Calculated properties

hybrid DFT (HSE06) run on oxygen vacancy with incorporated hydrogen near the interface between amorphous ZrO2 and the amorphous Al2O3 beneath it, at a depth of 5.2 Å in amorphous Al2O3 from interface 1 (remark: one site in one model; a metastable level; the glass itself may hold the carrier; includes a wider rearrangement of the stack; this method missed its lab check) finished: Fermi level above the amorphous ZrO2 VBM at which charge states +1 and 0 have equal formation energy = 4.74 eV